1. MnNb2O6 [C2/m]: DFT (LDA) (remark: doubtful: it includes the strain energy of another functional's geometry) ΔEf -2.64 eV atom⁻¹
2. Ba₂H₃Br [P-3m1, no. 164]: DFT-PBEsol ΔEf -1.07 eV atom⁻¹
3. Cs₂KPdCl₅F [Cm, no. 8]: DFT-r2SCAN ΔEf -1.76 eV atom⁻¹
4. KAgZrF₆ [P312, no. 149]: DFT (LDA) (remark: doubtful: it includes the strain energy of another functional's geometry) ΔEf -3.08 eV atom⁻¹
5. ordered Rh₃As₁.₅P₀.₅ [Fmm2, no. 42]: PET-MAD-S 1.6 (machine-learned potential) ΔEf -0.57 eV atom⁻¹
6. Ba₃LaN₄ [I4/mmm, no. 139]: DFT-PBEsol DOS within ~0.2 eV of EF 0.402 states/eV per atom, Hill shear modulus 38.86 GPa, Hill Young's modulus EH 98.72 GPa, elastic stiffness coefficient c11 112.2 GPa, elastic stiffness coefficient c12 29.69 GPa, elastic stiffness coefficient c13 49.64 GPa
7. SrCaO2 [P4/mmm]: DFT-PBEsol frequency of the highest optical mode at Γ in the computed cell 375.1 cm^-1, alloy formation enthalpy from the Fm-3m parent compounds SrO and CaO 50.02 meV per atom
8. HgZnCdSe₃ [Cc, no. 9], +2% axial strain along [010] at fixed cross-section: TPSSh calculated band gap 0.89 eV
9. Ti₃NbN₄ [Pm-3m, no. 221]: GAM (remark: without LO-TO splitting) ω_max(Γ) 485 cm^-1
10. alpha-Ti [P63/mmc], +1.5% biaxial strain in the (10-10) plane: DFT-PBEsol electron-phonon resistivity at 300 K 53.2 micro-ohm cm [experiment: unstrained Ti (P63/mmc): resistivity = 42 μΩ cm (bulk)]
11. Pt₂CuB [P-3m1, no. 164]: DFT-PBEsol V/N 12.9 Å3/atom
12. WV₂N [C2/m, no. 12]: DFT-PBEsol electron-phonon resistivity at 300 K 25.3 micro-ohm cm